1. trigonal YScGaN₃ [P3m1], -3.6% biaxial strain in (0001), no Poisson relaxation: DFT (PBEsol) energy relative to the unstrained cell 50.56 meV/atom, mean in-plane stress, positive in tension -20.72 GPa
2. rhombohedral BaSrTi₂O₆ [R3m]: MACE-MPA-0 (machine-learned potential) volume 13 Å³/atom
3. orthorhombic Cd₂Sn₂STe₃ [Pmmm]: DFT (PBEsol) volume 27 Å³/atom
4. ScPb2TaO6 [Pmm2], +2% biaxial strain in the (001) plane: DFT (PBEsol) electron effective mass 0.31 m_e
5. trigonal ordered In₀.₅Ga₀.₅P [P3m1]: TPSS theoretical band gap 0.8 eV [experimental value: In0.5Ga0.5P (phase not stated): band gap = 1.83 eV (p-type layer in tandem cell)]
6. Ca2ScNbO6 [P4/mmm]: DFT (PBE) theoretical smallest direct gap 1.465 eV
7. Sc4InAl3N8 [C2/m], -0.5% uniaxial strain along [100]: PET-OMat-S (machine-learned potential) volume 11 Å³/atom
8. orthorhombic PbHfO₃ [Pnma]: DFT (r2SCAN) (remark: doubtful: it includes the strain energy of another functional's geometry) formation energy -2.9 eV/atom